r²SCAN with spin-orbit coupling run on In2Po2Te (R3m, #160) finished: signed inversion gap at the r2SCAN level (positive if normal, negative if inverted) = -0.19 eV
r²SCAN with spin-orbit coupling run on ZnPdRb4Sb2 (C2/m, #12) finished: signed inversion gap at the r2SCAN level (positive if normal, negative if inverted) = 1.29 eV